Calculated properties

c-C(CH2CH3)CH2CH2CH2CH2CH/Ru(10-11) was studied in optB88-vdW//rev-vdW-DF2 (remark: the same calculation in rev-vdW-DF2 missed its lab check), where its binding energy to the surface (negative if bound) equals -1.53 eV and its energy of formation from CH4(g) and H2(g) equals 4.79 eV. Within rev-vdW-DF2//r2SCAN+rVV10, H2S on an initially clean TiO2(101) surface, anatase polymorph (adsorbed as the whole molecule, 0.86 per square nanometre) (remark: not checked against measurements) is found to have a ΔE_ads (negative means binding) of -0.66 eV. Within rev-vdW-DF2//r2SCAN+rVV10, SiH4 on the pristine TiO2-terminated (001) surface of tetragonal SrTiO3 (adsorbed as the whole molecule, 0.83 per square nanometre) (remark: not checked against measurements; the real surface's reconstruction is left out) is found to have a ΔE_ads (negative means binding) of -1.08 eV. Within rev-vdW-DF2, additional Cl adatom on Mo(110) already carrying 5.3 Cl atoms/nm² (in-plane cell area 1.12 nm²) (remark: this method missed its lab check on clean surfaces; the layer rearranges into a higher form than its reference, and a lower one may exist) is found to have a binding energy to the surface (negative if bound) of -3.88 eV and a weakening of adsorption relative to the clean surface (positive if weaker) of 0.54 eV. Within RPBE-D3//r2SCAN+rVV10, C2H6 adsorption on Si0.5Ge0.5(100), each dimer OH-terminated at Si and H-terminated at Ge, in an alternating (zigzag) arrangement along the row (adsorbed as the whole molecule, 0.82 per square nanometre) (remark: not checked against measurements; one random arrangement of the alloy) is found to have a ΔE_ads (negative means binding) of -0.22 eV. Within rev-vdW-DF2//r2SCAN+rVV10, TiBr4 adsorbed on β-Si3N4(0001) with 6.0 NH2 and 6.0 NH per nm² (coverage 0.67 per nm², intact) (remark: not checked against measurements) is found to have a ΔE_ads (negative means binding) of -0.68 eV. Within RPBE-D3//r2SCAN+rVV10, XeF2 adsorbed on H-terminated 4H-SiC(0001), with one H on each top Si atom (adsorbed as the whole molecule, 1.02 per square nanometre) (remark: not checked against measurements; at best metastable, as a reacted form is lower in r2SCAN+rVV10) is found to have a ΔE_ads (negative means binding) of -0.19 eV. SiCl4/hydroxylated m-HfO2(001), bridging OH density 7.6 nm⁻² (adsorbed as the whole molecule, 0.95 per square nanometre) was studied in rev-vdW-DF2//r2SCAN+rVV10 (remark: not checked against measurements), where its ΔE_ads (negative means binding) equals -1.37 eV. GaCl3 adsorbed on α-quartz SiO2(0001) with 9.7 geminal silanols per nm² (coverage 0.70 per nm², intact) was studied in HSE06-D3//r2SCAN+rVV10 (remark: the same calculation in r2SCAN+rVV10 missed its lab check; counts from the monomer, though the vapour can be largely dimers), where its ΔE_ads (negative means binding) equals -1.26 eV. Within rev-vdW-DF2, W(CH3)6/t-WSi2(112) (Si-terminated) (remark: this method missed its lab check) is found to have a binding energy to the surface (negative if bound) of -0.59 eV and an E_f [reference phases: W(s), CH4(g), H2(g)] of 6.65 eV. Within optB88-vdW//rev-vdW-DF2, H2O/Co(0001) (remark: the same calculation in rev-vdW-DF2 missed its lab check) is found to have a binding energy to the surface (negative if bound) of -0.45 eV. BuOH adsorbed on bare β-Mo2N(001) (adsorbed as the whole molecule, 0.69 per square nanometre) was studied in rev-vdW-DF2 (remark: the same calculation in r2SCAN+rVV10 missed its lab check; the surface is metastable, as it has a lower form), where its ΔE_ads (negative means binding) equals -1.21 eV. Within RPA@PBEsol//r2SCAN+rVV10, HCl adsorbed on H-terminated Si(100)-(2×1) with one H per dimer atom (adsorbed as the whole molecule, 0.85 per square nanometre) (remark: not checked against measurements) is found to have a ΔE_ads (negative means binding) of -0.11 eV. Within RPBE//rev-vdW-DF2, Ti(C6H6)2 surface species on an Al3Ti(110) slab with aluminum termination (remark: the same calculation in rev-vdW-DF2 missed its lab check) is found to have a binding energy to the surface (negative if bound) of 0.21 eV and an E_f [reference phases: Ti(s), CH4(g), H2(g)] of 14.65 eV. HCl on hydroxylated m-ZrO2 (-111) with 2.3 on-top OH, 2.3 bridging OH and 2.3 co-adsorbed H2O molecules per nm² (adsorbed as the whole molecule, 0.75 per square nanometre) was studied in ωB97M-V//r2SCAN+rVV10 (remark: not checked against measurements; at best metastable, as a reacted form is lower in r2SCAN+rVV10), where its ΔE_ads (negative means binding) equals -0.33 eV. Within optB88-vdW//rev-vdW-DF2, SiCl3N(C(CH3)(NCH3))(CH3)(ads) on Ni2Si(100) with Ni surface termination (δ phase, axis convention b < a < c) (remark: the same calculation in rev-vdW-DF2 missed its lab check; a lower, chelated state may have been missed; some starts fell apart, so it may be short-lived) is found to have a binding energy to the surface (negative if bound) of -1.58 eV and a formation energy relative to CH4(g), NH3(g), SiH4(g), HCl(g) and H2(g) of -0.27 eV. Within RPBE//rev-vdW-DF2, Cu(acac)2 adsorbed on Al-terminated θ-CuAl2(001) precovered with 1.6 CH3CH(CH2)CH3 per nm² (1.83 nm² cell, acac: acetylacetonate) (remark: the same calculation in rev-vdW-DF2 missed its lab check on clean surfaces; a bond is so stretched that an adsorbate may be little more than its pieces; the layer rearranges into a lower form than its reference; a pose with a barely broken bond is lower; an adsorbed state may be short-lived; it may split as it lands) is found to have a binding energy to the surface (negative if bound) of -1.70 eV. Within r2SCAN+rVV10, Co(CO)3(NO) adsorbed on the clean α-Al2O3(0001) surface (adsorbed as the whole molecule, 0.73 per square nanometre) (remark: not checked against measurements; a bond of the surface opens) is found to have a ΔE_ads (negative means binding) of -1.27 eV. Within r2SCAN+rVV10, Si2Cl6 adsorption complex on hydroxylated wz-ZnO(10-10) (3.0 terminal OH/nm², 3.0 bridging OH/nm², 3.0 H2O/nm²) (adsorbed as the whole molecule, 0.75 per square nanometre) (remark: not checked against measurements; at best metastable, as a reacted form is lower in r2SCAN+rVV10; a bond of the surface opens) is found to have a ΔE_ads (negative means binding) of -1.32 eV. Si2H6 adsorbed at the Ru/Si-terminated (110) face of CsCl-type RuSi was studied in optB88-vdW//rev-vdW-DF2 (remark: the same calculation in rev-vdW-DF2 missed its lab check; an adsorbate has partly split), where its binding energy to the surface (negative if bound) equals -2.54 eV and its energy of formation from SiH4(g) and H2(g) equals -2.41 eV. tetrakis(dimethylamido)hafnium adsorbed on bare Rh(111) (adsorbed as the whole molecule, 1.01 per square nanometre) was studied in r2SCAN+rVV10 (remark: this method missed its lab check), where its ΔE_ads (negative means binding) equals -4.11 eV. Within rev-vdW-DF2, Al(CH3)3 adsorbed on Al-terminated RuAl(100) precovered with 1.9 tmm per nm² (1.07 nm² cell, tmm: trimethylenemethane) (remark: this method missed its lab check on clean surfaces) is found to have a binding energy to the surface (negative if bound) of -1.50 eV and a weakening of adsorption relative to the clean surface (positive if weaker) of -0.01 eV. Within RPBE-D3//r2SCAN+rVV10, benzaldehyde adsorbed on bare monoclinic WO3(001) (adsorbed as the whole molecule, 0.92 per square nanometre) is found to have a ΔE_ads (negative means binding) of -0.93 eV. C6H6 adsorbed on Si-terminated Mo3Si(110) was studied in RPBE//rev-vdW-DF2 (remark: the same calculation in rev-vdW-DF2 missed its lab check), where its binding energy to the surface (negative if bound) equals 0.25 eV and its energy of formation from CH4(g) and H2(g) equals 7.25 eV.